With DFT (PBEsol), we obtain for a two-dimensional structure of ordered GaTe0.5Se0.5 (remark: without LO-TO splitting) a top optical phonon of 297 cm-1.

Calculations on ZrNbO4 [P-4m2] with DFT-LDA (remark: without LO-TO splitting) yield a top optical phonon of 661 cm-1.

Calculations on ordered WS0.5Se0.5Te [P3m1] with DFT-LDA (remark: doubtful: it includes the strain energy of another functional's geometry) yield an energy of formation of -0.4 eV/atom.

With DFT-LDA, we obtain for Mn3Co3Pt2 [P4mm] (+2% biaxial strain parallel to (001), zero out-of-plane strain) (remark: not the ground state) a net moment of 2.1 μB/atom.